Simulation summary

compound	system	functional	remark	anisotropic ¹⁹³Ir hyperfine constant b (A∥ = a + 2b) [MHz]
β-N4Si3	Ir interstitial defect (Ir_i), charge +1, spin 1, about S6 symmetry, nucleus: Ir with 6 N at 2.46 Å and 6 Si at 2.81 Å, part of the defect and with the most spin	PBEsol on HSE06 geometries	transition-metal guests' couplings missed their lab check; the orbital term is left out, and may be large; the isotropic part lacks core polarization	-7.80